DFT results

Crystal & Symmetry & Case & Functional & Result \\
\hline
Cs2PoCl2Br4 & I4/mmm & - & DFT (PBEsol) & bulk modulus 11 GPa \\
PdAsO$_{4}$ & I4$_{1}$md & (110) surface, 6.9 Å film & DFT (PBEsol) & average DOS within approximately ±0.2 eV of the Fermi level 0.341 states/eV per atom \\